Simulation summary

Formula  Symmetry  System  measured  Functional  Remark  Result
La2Ru2Ga2C  C2/m  (100) surface, 12.9 Å film  -  r2SCAN+SOC  -  workfunction 3.64 eV
Hf-Pd-Ni compound HfPdNi  I4mm, tetragonal  -  -  r2SCAN  -  a-axis lattice constant 3.289 Å; lattice constant c 8.510 Å; theoretical density 12.40 g/cm³; avg. NN distance r_NN 2.691 Å; min. internuclear distance 2.659 Å
Ti2TaBi  P4/mmm  -  -  HSE06  -  computed energy gap 0.00 eV
ZnSe (zinc selenide)  R3m, rhombohedral  -  ZnSe (F-43m): band gap = 2.58 eV (298 K, direct)  HSE06  -  computed lowest direct band-gap energy E_dir 2.361 eV
Y-Cu-Al compound Y2CuAl3  Cm, monoclinic  (010) facet, 8.9 Å film  -  HSE06  -  workfunction 3.87 eV
Ru-Ag-Cu-Ni compound Ru4Ag2Cu5Ni  Cm, monoclinic  -  -  r2SCAN  doubtful: it includes the strain energy of another functional's geometry  E_f 0.46 eV atom⁻¹
Mg-Ga compound Mg2Ga  P-62m, hexagonal  lithium-on-magnesium substitution (next to 6 Ga and 6 Mg), 1 in 24  -  r2SCAN-L  -  N(E) within ~0.4 eV of E_F 0.383 states/eV per atom
TiCuAl  Amm2  neutral Ti vacancy (next to 5 Al, 7 Cu and 4 Ti), 36-atom cell, from the pure elements  -  r2SCAN  -  formation energy E_f 2.83 eV
ScTlGeCl6  P312, trigonal  (11-20) facet, 10.0 Å film  -  PBEsol  -  computed lowest direct band-gap energy E_dir 2.990 eV
ScAgSnS4 (scandium silver tin sulfide)  Imma, orthorhombic  chlorine-on-sulfur substitution (next to 1 Ag, 1 Sc and 2 Sn), 1 in 16  -  PBEsol  -  computed HOMO-LUMO gap 0.000 eV
Ti-Pt-In-Bi compound Ti2Pt2InBi  I-42d, tetragonal  (110) facet, 8.8 Å film  -  rMS-RPBEl  -  workfunction 3.91 eV
CsMnCl3 (cesium manganese chloride)  R3m, rhombohedral  copper-on-manganese substitution (site 2 of 3), 1 in 6  -  DD-PBE0  -  computed largest spacing between adjacent energy levels near the Fermi level 4.088 eV; computed HOMO-LUMO gap 0.000 eV; total spin moment m_s of the cell 5.999 μ_B; largest atomic spin magnetic moment 4.546 μ_B
MgHfN2 (magnesium hafnium nitride)  R-3m, rhombohedral  silicon-on-nitrogen substitution, 1 in 14  -  r2SCAN  -  a-axis lattice constant 3.239 Å; lattice constant c 15.48 Å; ⟨d_NN⟩ (dopant site, 6-fold coordination) 2.498 Å; ΔV/V (per-atom volumes) 5.360 %
Lu-Li compound LuLi5  C2/m, monoclinic  -  -  SOGGA  -  E_f 0.12 eV atom⁻¹
antifluorite Mg2C  -  (111) facet, 9.4 Å film  -  HSE06  -  valence band maximum below the vacuum level 3.23 eV
Fe-Pt-Pd-Ni compound Fe6PtPdNi2  P4mm, tetragonal  (110) facet, 5.6 Å film  -  AM05  -  N(E) within ~0.2 eV of E_F 0.914 states/eV per atom; largest atomic spin magnetic moment 3.175 μ_B
rock salt PuP  -  -  ordered moment = 0.77 μB (NaCl type, for Pu, neutron diffraction)  optB88-vdW  -  N(E) within ~0.4 eV of E_F 2.631 states/eV per atom; spin polarization around the Fermi energy 93.07 %; largest atomic spin magnetic moment 4.825 μ_B
CaSn2O3 (calcium tin oxide)  Pnma, orthorhombic  -  -  LDA  -  average electron effective mass 0.65 mₑ
Ca2ZnO3 (calcium zinc oxide)  Cmc2_1, orthorhombic  (100) facet, 11.2 Å film  -  rigid-ion Morse (force field)  -  E_surf 0.81 J/m2
CaAg2Si2 (calcium silver silicide)  I4/mmm, tetragonal  -  -  HSE06  -  N(E) within ~0.4 eV of E_F 0.246 states/eV per atom
Ca-Zn-Al compound CaZn2Al2  P4/nmm, tetragonal  (110) facet, 6.2 Å film  -  r2SCAN  -  avg. NN distance r_NN 2.649 Å; slab thickness d between the centres of the outermost atoms 4.680 Å; min. internuclear distance 2.466 Å
NiAuSnSb (nickel gold tin antimonide)  -  film with its surfaces parallel to the (11-20) planes, about 10 Å thick (on the ordered crystal's own axes), with Pb for the outermost Sn  -  rev-vdW-DF2  -  N(E) within ~0.2 eV of E_F 0.529 states/eV per atom
HfSe (hafnium selenide)  P6_3/mmc, hexagonal  neutral selenium vacancy, 36-atom cell, Se-rich  -  HSE06  doubtful: it includes the strain energy of another functional's geometry  formation energy E_f 4.02 eV
Sc2ZrN3 (scandium zirconium nitride)  Immm, orthorhombic  (001) facet, 14.3 Å film  -  HSE06  -  computed energy gap 0.00 eV
M-YNbO4  -  cadmium-on-yttrium substitution, 1 in 4  -  HSE06  doubtful: it includes the strain energy of another functional's geometry  ΔE_sub 10.10 eV
PtPdV6SiGe3  Pm  -  -  HSE06  doubtful: it includes the strain energy of another functional's geometry  E_f -0.42 eV atom⁻¹
CrMoCN  P-3m1, trigonal  -  -  HSE06  -  N(E) within ~0.4 eV of E_F 0.306 states/eV per atom
KCr5Se8  C2/m  -  -  r2SCAN+rVV10  -  largest atomic spin magnetic moment 3.067 μ_B
CdHg2SeO6  P-1, triclinic  chlorine-on-oxygen substitution (site 1 of 6), 1 in 24  -  r2SCAN  -  total spin moment m_s of the cell 1 μ_B; largest atomic spin magnetic moment 0.218 μ_B
MgPt5P (magnesium platinum phosphide)  P4/mmm, tetragonal  sulfur-on-phosphorus substitution, 1 in 4  -  PBEsol  -  N(E) within ~0.4 eV of E_F 0.380 states/eV per atom
Ti-Ta-Co compound Ti2TaCo3  Imma, orthorhombic  -  -  EAM (force field)  -  bulk modulus 149 GPa
Mg2Ni3As (magnesium nickel arsenide)  P6_3/mmc, hexagonal  indium-on-magnesium substitution, 1 in 12  -  PBEsol  -  ΔE_sub 0.44 eV